Ag$_2$Al$_7$ (#162), (11-20) slab, 7.6 Å slab by optB88-vdW (remark: doubtful: it includes the strain energy of another functional's geometry) => surface energy per unit area 0.97 J m-2
Ca$_2$LaSe$_3$ (#164), neutral lanthanum-on-calcium antisite, 24-atom cell, chemical potentials of the pure elements by PBEsol+D3(BJ) (remark: doubtful: it includes the strain energy of another functional's geometry) => formation enthalpy 0.01 eV
Ni$_6$AuAg$_3$In$_2$ (#156) by DFT-r2SCAN => density of states within about 0.4 eV of the Fermi energy 1.035 states/eV per atom
MnCr$_2$WO$_8$ (#65), neutral vacant chromium site, 24-atom cell, chemical potentials of the pure elements by AM05 (remark: not the ground state; doubtful: it includes the strain energy of another functional's geometry) => formation enthalpy 4.57 eV
Mg$_3$Sc$_4$Al (#123), neutral aluminum-on-magnesium antisite (14-fold site), 32-atom cell, chemical potentials of the pure elements by DFT-r2SCAN => formation enthalpy -0.96 eV
MgMnF$_4$ (#15), (010) slab, 10.8 Å slab by DFT-PBEsol => conduction band minimum below the vacuum level 3.14 eV
Lu$_5$Ir$_2$ (#15), (001) slab, 10.4 Å slab by DFT-r2SCAN => work function 3.33 eV
VCu5Al2 (Pmmm), neutral Al-on-Cu antisite (next to 4 Al, 2 Cu and 2 V), 32-atom cell by DFT-HSE06 => density of states within about 0.4 eV of the Fermi energy 0.191 states/eV per atom, total spin magnetic moment of the cell 0.000 μ_B, largest single-site spin moment (m$_{max}$) 2.300 μ_B
Mg$_2$Ni$_3$Si Laves phase, neutral silicon-on-nickel antisite, 24-atom cell, chemical potentials of the pure elements by DFT-HSE06 (remark: doubtful: it includes the strain energy of another functional's geometry) => formation enthalpy 0.40 eV
SrCuGaSi$_2$ (#119), (100) slab, 4.3 Å slab by DFT-HSE06 (remark: doubtful) => density of states within about 0.2 eV of the Fermi energy 0.473 states/eV per atom
Hf3Zr2Ge3 (P63/mcm), As substituting for Ge, 1 in 12 by DFT-r2SCAN => length of lattice vector a 8.007 Å, unit cell dimension c 5.557 Å, average distance from the dopant site to its 11 nearest neighbors 2.942 Å, ΔV/V (per-atom volumes) -0.138 %
SrCo$_2$GeN (#63), (100) slab, 3.9 Å slab by r²SCAN+rVV10 => calculated energy gap 0.00 eV